formula & case & theory & remark & shortest Mo–O bond [angstrom] & d_max(Mo–O) [angstrom] & minimum Mo–Mo bond length [angstrom] & maximum Mo–Mo bond length [angstrom] & bond length between surface Mo and adsorbate O [angstrom] & bond length between surface Mo and adsorbate C [angstrom] \\
\hline
Mo(110) with half a monolayer of O adsorbed at three-fold hollows in a (2×1) pattern & surface Mo atom (bonded to 2 O and 10 Mo, and to O and C of the adsorbate; 1.1 Å below the adsorbate-free surface's top heavy atom) beside reacted tricarbonyl(1,3-cyclohexadiene)ruthenium (split into C8H8O2Ru (on Mo and O) and CO (on Mo)), coverage 0.89 per nm² & r²SCAN+rVV10 & other products may be lower & 2.05 & 2.07 & 2.62 & 3.18 & 2.35 & 2.67 \\